Calculated properties

1. NiSc$_{6}$Si$_{3}$ (space group Cmcm), NM calculation: DFT (PBE) mean atomic volume 19.1 Å³ per atom